interstitial F in amorphous In-Ga-Zn oxide (In:Ga:Zn = 1:1:2), at a site where it rests at charge -1 as a fluoride ion, with F bonded to Zn at 2.05 Å, Zn at 2.36 Å, In at 2.53 Å, Fermi level at the conduction band minimum, against ½F2 by HISS (remark: a learned potential made the glass; not checked against measurements; one site in one model) → defect formation energy E^f[X^q] for q = -1 -3.65 eV